[r2SCAN+D3(BJ)] C6H8O4 in P1, #1, under 1 GPa pressure (remark: doubtful): mean electron mass = 2.38 m_e
[AK13] RbCaH3 in Pm-3m, +2.4% biaxial strain in the (001) plane, other dimensions held (remark: doubtful): mean electron mass = 0.94 m_e